DFT results

We ran SOGGA on intermetallic Ti4AgAu3Zn8 [I4/mmm] (remark: doubtful: it includes the strain energy of another functional's geometry) and found that its energy of mixing from TiAuZn2 and TiAgZn2 in the P4/mmm structure is 2.869 meV/atom.